Crystal	Space group	Case	Theory	Remark	Result
wurtzite aluminum nitride	P63mc	complex of yttrium replacing aluminum and titanium replacing aluminum, charge -1, spin 1, about Cs symmetry, nucleus: Al with 4 N at 1.84 to 1.90 Å, 3.15 Å from the atom with the most spin, mean of 2 alike	PBEsol on HSE06 geometries	-	²⁷Al CQ -3.34 MHz; Voronoi atomic spin population ρ 0.011 electrons
Al self-adatom on Al(111) with 25 at.% Mo in the outermost layer	-	-	GGA-PBEsol	the added element's arrangement is assumed	shortest distance to an Al atom at the transition state of the lowest-barrier hop 2.70 Å; height h at the TS of the most favorable hop, above the top atom of the clean surface 2.06 Å; net atomic charge from Bader analysis at the saddle of the easiest hop 0.09 e; adatom spin moment magnitude (Hirshfeld) at the lowest-barrier hopping saddle point 0.00 μB
NbN	P-6m2	Cd migration by the vacancy mechanism, on Nb's site, paired with a vacancy of Nb, rich limits set by the pure elements or spontaneous vacancies, ignoring other compounds	PBEsol on r²SCAN geometries	the same calculation in r2SCAN missed its lab check; diffusion in real samples may be far faster	activation energy of diffusion with equilibrium vacancies, Nb-rich 6.19 eV; activation energy of diffusion with equilibrium vacancies, N-rich 3.53 eV
monoclinic HfO2	P21/c	S on O's site next to a vacancy of O, on the O site with 3 Hf neighbours at a mean 2.08 Å and the O site with 3 Hf neighbours at a mean 2.08 Å, net spin 0 μB at charge +2 and 1 μB at charge +1, in a metastable form at charge +1	HSE	it has rearranged away from the named sites; such barriers missed their lab check, and real ones can be far lower	Marcus electron-capture barrier, q = +2 0.02 eV
amorphous Ga-Zn mixed oxide with a molar Ga-to-Zn ratio of 1:2	-	Zn atom (bonded to 4 O; 3.91 Å from the defect) (the higher in coupling of 2 such) at an O vacancy (charge +2; the missing O was bonded to 1 Ga and 3 Zn; nearest metals Ga at 2.1 Å, Zn at 2.3 Å, Zn at 2.4 Å, Zn at 2.5 Å and Zn at 3.2 Å)	HSE06 on r²SCAN geometries	such values missed their lab check; a learned potential made the glass	⁶⁷Zn quadrupolar coupling constant C_Q 27.2 MHz
cubic Y2O3	Ia-3	Hf on Y's site, on the Y site with 6 O neighbours at a mean 2.28 Å, net spin 1 μB at charge 0 and 0 μB at charge -1, in a metastable form at charge -1	HISS	a lower electronic state was found; such barriers missed their lab check, and real ones can be far lower	ΔEb for electron capture, q = 0 (classical, from potential energy curves along the configuration coordinate) 0.19 eV; Marcus electron-capture barrier, q = 0 0.18 eV
amorphous mixed oxide of indium, gallium and zinc in the atomic proportions 2:1:3	-	Zn atom (bonded to 4 O; 1.74 Å from the defect) at an O vacancy with two H 3.6 and 3.9 Å away (charge +2; as one H on metal and a hydroxyl; the missing O was bonded to 1 In and 3 Zn; the metals nearest to the vacant site are Zn at 1.7 Å, Zn at 2.2 Å, Zn at 2.2 Å, In at 2.5 Å and Zn at 3.0 Å)	r²SCAN	not checked against measurements; a learned potential made the glass; without the cell's charged background, about 0.2 eV higher per unit of positive charge; with the core hole its sign may differ	initial-state chemical shift of the Zn 1s binding energy from its mean in the defect-free film 0.49 eV; Zn 1s binding energy shift without final-state effects, relative to the same atom in the absence of the defect 0.52 eV
Ir(111), with a quarter layer of O in fcc hollows (2×2)	-	band of the O-H stretch of weakly hydrogen-bonded OH bonded to two Ir (one mode per cell) at the reacting site after the step RuCp2 → C10H9Ru* + H* (RuCp2 dissociates at a C-H bond of a ring), in-plane cell area of 1.0 nm²	GGA-PBEsol	not checked against measurements; the product may have lower forms	IR band intensity per simulation cell (electric field along the surface normal) 28 km/mol